Simulation summary

SiC [F4̄3m], Ga_Si at the C core of the 90° Shockley partial dislocation, Burgers vector 1/6⟨112⟩, line along ⟨110⟩, glide plane (111), core structure: glide set, with the double-period reconstruction, one defect per 12.3 Å of line by HSE06 on r²SCAN geometries (remark: the same calculation in r2SCAN missed its lab check in Si) → dislocation binding energy of the defect with charge -1, positive if attractive 0.53 eV, dislocation binding energy of the defect with charge 0, positive if attractive 0.98 eV
AlAs [F4̄3m], V_Al defect at the 90° Shockley partial with As core, Burgers vector 1/6⟨112⟩, line along ⟨110⟩, glide plane (111), core structure: glide set, with the double-period reconstruction, one defect per 16.1 Å of line by r2SCAN (remark: this method missed its lab check in Si; includes the potential of a charged line, which depends on the cell) → defect–dislocation binding energy at midgap E_F, q = -3 at the core and q = -2 in the bulk, positive for attraction 1.96 eV, dislocation binding energy of the defect with charge -3, positive if attractive 2.25 eV